α-cristobalite SiO₂(101) surface with 4.9 single silanol groups per nm², band of the Si-O stretch of OH bonded to Si (mixed with the motion of the slab's own bonds; 2 modes per cell) at the reacting site before the step O-HfCl3* + NH3 → O-HfCl2(NH2)* + HCl (earlier: HfCl4 binds at O-H and loses Cl as HCl), 1.6 nm² cell by rev-vdW-DF2 (remark: such values missed their lab check in r2SCAN+rVV10) -> intensity-weighted band centre (harmonic) 957 1/cm
hydroxylated monoclinic HfO₂ (001) facet with 7.6 μ-OH groups per nm², C atom (in C6H16HfN2; bonded to 3 H and N; one of 2 alike) of the adsorbed product of the step O-H* + O-Hf(NEtMe)3* → (O)2Hf(NEtMe)2* + HNEtMe (earlier: Hf(NEtMe)4 binds at O-H and loses NEtMe as HNEtMe), coverage 0.95 per nm² by HSE06 ΔSCF on r2SCAN+rVV10 geometries (remark: not checked against measurements; the product may have lower forms) -> carbon 1s core-electron binding-energy shift relative to C bonded to 3 H and N in gaseous Hf(NEtMe)4, averaged over 4 such atoms -0.31 eV
sapphire (Al₂O₃), complex formed by a hafnium-on-aluminum substitution and an aluminum vacancy defect, charge 0, spin 1, about C1 symmetry, nucleus: Al with 6 O at 1.84 to 1.99 Å, 3.38 Å from the atom with the most spin by DD-PBE0 on HSE06 geometries (remark: the isotropic part lacks core polarization) -> ²⁷Al isotropic hyperfine coupling constant -10.1 MHz, b(²⁷Al) = (A_∥ − A_iso)/2 0.60 MHz
amorphous Si₂N₂O terminated with 1.7 NH₂, 3.4 OH and 3.4 NH groups per nm², etch step (*NH)2(*O)Si(OH) + HF(g) + H2O(g) → (*NH)2SiF(OH) + *OH + H2O(g) (HF breaking the Si-O back bond, with H2O as the proton's relay), at the Si that starts bonded to O at 1.62, O at 1.66, N at 1.70 and N at 1.73 Å, whose 1.66 Å bond breaks, 1.18 nm² cell by r2SCAN+rVV10 (remark: its edge-sharing tetrahedra may be unusually reactive; one patch of a glass that a learned potential made; one site of one small amorphous model; the surface is metastable, as it has a lower form) -> E_HOMO of the reacted slab (E_vac = 0, any gas product removed) -5.97 eV, vacuum-aligned lowest unoccupied level of the product slab, free of gaseous products -1.54 eV, change in outward dipole moment per cell after the reaction step and removal of any gaseous product, relative to the surface before the step -0.24 e Å